rev-vdW-DF2 gives OH adsorbed on the Rh(211) surface with 1.7 preadsorbed acetylacetonate ligands per nm² (1.78 nm² cell, acac: acetylacetonate) a sum of net atomic Bader charges over the adsorbate of -0.41 e, a work function change upon adsorption, ΔΦ of -0.02 eV and a top harmonic vibrational frequency of the adsorbed species of 3354 cm^-1.
DFT-PBEsol predicts that polar orthorhombic (Pca21) HfO2 with Sr on 3.12% of the cation sites and W on 3.12% of the cation sites (stress-free, one quasi-random Hf30SrWO64 cell, uniform polarization reversal with oxygen crossing the cation planes, through Pbcm) (remark: the same calculation in r2SCAN+rVV10 missed its lab check; real films switch at far lower fields) has an intrinsic switching field from the maximum slope of the energy path, forward of 18.3 MV/cm and an intrinsic coercive field from max. dE/dP along the path, backward switching of 20.4 MV/cm.